Simulation summary

a mean-field microkinetic model on rev-vdW-DF2 (worse than guessing on published processes) predicts that ruthenium thermal ALD on Ru(0001), metal precursor RuH2(PF3)4, co-reactant 1,3-C6H8 (1,3-cyclohexadiene) (doses: 10 Pa for 2 s then 100 Pa for 10 s, with 5 s purges, chd: 1,3-cyclohexadiene) (remark: this model missed its lab check; no growth of Ru, with solid C favoured; that may be false, as this functional puts deposition too far uphill) has a net growth per cycle of ruthenium at a deposition temperature of 100 °C of 0.13 atoms/nm², a net growth per cycle of ruthenium at a deposition temperature of 200 °C of 0.00 atoms/nm², a net growth per cycle of ruthenium at a deposition temperature of 300 °C of 0.00 atoms/nm² and a net growth per cycle of ruthenium at a deposition temperature of 400 °C of 0.00 atoms/nm².